DFT results

We ran LAK on r2SCAN geometries on As-doped Si (Fd-3m, 9.2×10²⁰ cm⁻³, 1.85 at.% substitutional As) (periodic dopants in the neutral charge state, lattice vectors of the r2SCAN-relaxed undoped host, spin-orbit effects omitted) (remark: not checked against measurements; the Fermi level is uncertain) and found that its electron Fermi energy referenced to the conduction band edge is 0.254 eV.
We ran r2SCAN + defect scattering theory on titanium incorporated on the aluminum sublattice (TiAl) in RhAl (Pm3̄m, cubic) (remark: not checked against measurements) and found that its residual resistivity per atomic percent in the dilute limit is 10.4 μΩ cm per at.%.
We ran r2SCAN+rVV10 on the etch step (*Si)2(*SiH)SiH + H2O(g) + H2O(g) → (*Si)2SiH(OH) + *SiH2 + H2O(g) (H2O breaking the Si-Si dimer bond, with a second H2O as the proton's relay) on H-terminated Si(100)-(2×1), one H per dimer atom (cell area 1.18 nm²) and found that its ν_imag of the transition state (lower bound) is 171 cm^-1.
When lead incorporated on the hafnium sublattice (PbHf) in baddeleyite-type HfO₂ (total magnetic moment 1 μB for q = -1 and 0 μB for q = -2) is calculated with r2SCAN (remark: one charge is never the lowest (negative U); such values missed their lab check), the energy released on relaxing charge state -1 from the equilibrium geometry of charge state -2 to its own is 0.91 eV, the Huang–Rhys factor in charge state -1, starting from the geometry of charge state -2 is 17, the effective phonon frequency ħΩ for charge state -1 in the -1/-2 configuration coordinate diagram is 45 meV, the energy released on relaxing charge state -2 from the equilibrium geometry of charge state -1 to its own is 0.96 eV, the Huang–Rhys factor in charge state -2, starting from the geometry of charge state -1 is 19 and the effective phonon frequency ħΩ for charge state -2 in the -1/-2 configuration coordinate diagram is 44 meV.
We ran r2SCAN+rVV10//rev-vdW-DF2 on cyclo-[CH(SiH₃)CHCHCHCH] on Si-terminated TaSi₂(101̄2) (remark: the same calculation in rev-vdW-DF2 missed its lab check on binding energies; an adsorbed state has a lower form, perhaps behind a barrier; some starts fell apart, so it may be short-lived) and found that its adsorption free energy in the harmonic approximation at 200 °C and 10 Pa is 0.09 eV, its adsorption free energy in the harmonic approximation at 300 °C and 10 Pa is 0.39 eV and its adsorption free energy in the harmonic approximation at 400 °C and 10 Pa is 0.68 eV.
We ran HSE06 on a vacancy of N in BN (F-43m) (charge 0, spin 1/2, about D2d symmetry, nucleus: B with 4 N at 1.56 Å, 2.48 Å from the atom with the most spin, mean of 4 alike) (remark: in a test radical the isotropic part was over 25% off the all-electron value) and found that its isotropic ¹¹B hyperfine coupling constant is 7.38 MHz and its axial part b of the boron-11 hyperfine tensor (where A∥ = a + 2b) is 0.87 MHz.
When one CH4 molecule in H-free a-SiO_xC_y with 9 at.% C (cell composition Si₄₂C₁₀O₆₄) (lowest-energy site in one cell, centered 3.15 Å from the nearest atom of the pristine glass, shortest contact H–O 2.77 Å) is calculated with rev-vdW-DF2 on r2SCAN+rVV10 geometries (remark: not checked against measurements; the glass is a bond-switching model), the gas insertion energy E_ins (w.r.t. the free gas, negative for binding) is -0.37 eV.
When hafnium-doped zinc blende AlN, 18.8% of cation sites, with vacancy compensation on 6.25% of cation sites (fully relaxed, single Al₃₆Hf₉N₄₈ SQS) is calculated with LDA (remark: not checked against measurements), the lattice constant a is 4.427 Å.
We ran HSE06-D3(BJ)//r2SCAN+rVV10 on the reaction NH2* + H* → NH3(g) (recombinative desorption) at two neighbouring top atoms (Ga-NH2 and Ga-H) on In₀.₂₅Ga₀.₇₅N(0001) surface with spectator H adatoms away from the reaction site (θ_H = 0.75 ML, cell area 1.11 nm²) (remark: not checked against measurements; one random arrangement of the alloy) and found that its E_rxn to fully separated products is 2.66 eV, its ΔEr to the adsorbed product state, prior to desorption is 0.88 eV and its energy needed to release the adsorbed product into the gas phase is 1.78 eV.
We ran PBEsol ΔSCF on r2SCAN+rVV10 geometries on a C atom (bonded to 3 H and Si; one of 3 alike) of intact adsorbed SiMe3Cl on bare NiSi(010), in the setting Pnma, whose b is the shortest axis (coverage 0.89 per nm²) (remark: its lab check passed, but had no case like this; the thin slab distorts; the surface is metastable, as it has a lower form; at best metastable, as a reacted form is lower; the hole is probably overscreened in this small cell) and found that its C 1s binding energy (referenced to the Fermi level, calibrated to one measured line) is 284.55 eV.
We ran RPBE on r2SCAN geometries on vacancy-mediated migration of zinc in TiSi₂ (Fddd, orthorhombic) (substitutional on the Si site, paired with V_Si, lattice parameters a < b < c) (remark: not checked against measurements) and found that its binding energy of the solute–vacancy pair (positive values mean binding) is 0.20 eV.
We ran harmonic transition-state theory on r2SCAN+rVV10//rev-vdW-DF2 on the reaction CoO(iPr-amd)* → CoO* + iPr-amd* on Co(0001) (iPr-amd: N,N'-diisopropylacetamidinate) (remark: the same calculation in rev-vdW-DF2 missed its lab check on barriers) and found that its 200 °C forward rate constant, log10(k/s⁻¹) is 3.1, its 300 °C forward rate constant, log10(k/s⁻¹) is 4.8, its 400 °C forward rate constant, log10(k/s⁻¹) is 6.0 and its 300 °C reverse rate constant per site at unit coverages, log10(k/s⁻¹) is 9.8.
When C₆H₄O₂²⁻ coordination to aqueous [In(C₆H₄O₂)(H₂O)₄]⁺ forming [In(C₆H₄O₂)₂(H₂O)₂]⁻ with loss of 2 H₂O (ligand, in any protonation state: catecholate) is calculated with PBE0-D3(BJ)/SMD//B3LYP-D4 with no outer waters (remark: the same calculation in ωB97M-V/SMD missed its lab check; the method's mean absolute error on like measurements is 8.8 log units), the log10 K_assoc at T = 25 °C is 29.7.
When the reaction CoCp(CO)2 → C7H4CoO2* + H* (by C-H scission; CoCp(CO)2 = dicarbonyl(cyclopentadienyl)cobalt) at a full inhibitor layer of butanethiol (bound by BuSH → C4H9S* + ½ H2; 5.7 per nm²), less one molecule per cell, on clean (0001) surface of ruthenium (10 Pa gas pressure, 1.57 nm² cell) is calculated with transition-state theory on optB88-vdW//r2SCAN+rVV10 (remark: not checked against measurements; with estimated vibrations), the Arrhenius activation energy for reaction from the adsorbed state (250 °C) is 0.85 eV, the log10 of the first-order rate constant for reaction of the adsorbed species, in s⁻¹, at 250 °C is 3.5, the log10(k_−1/s⁻¹) for the reverse step at 250 °C is 8.4 and the log10 of the probability of reaction per gas-surface collision at 250 °C is -7.6.
When a (110) superlattice of rutile TiO2 and HfO2 (2 and 1 cation planes in turn, stress-free, space group P-1, the ideal rutile cell's axes a ≤ b, single domain at 0 K and fixed strain) is calculated with r2SCAN+rVV10 with PBEsol's Born charges and ε∞ (remark: this method missed its lab check; the rutile cell can't hold a distortion that may lower it; undoped rutile TiO2 comes out much too soft), the isotropic average of the static dielectric tensor is 76.1, the static dielectric constant along the stacking direction is 59.8, the static εr (E ∥ a) is 44.8, the total (electronic + ionic) dielectric constant along b is 45.9 and the static dielectric tensor component εcc is 138.
We ran PBEsol on wurtzite AlN with 8.33% Mg and 8.33% Si on the cation sublattice ((0001)-oriented film at -3% biaxial strain, single Al₄₀Mg₄Si₄N₄₈ special quasirandom structure, monodomain) (remark: not checked against measurements) and found that its e33 is 1.04 C/m², its e31 is -0.80 C/m², its e15 is -0.57 C/m² and its clamped-film piezoelectric coefficient e31,f is -1.07 C/m².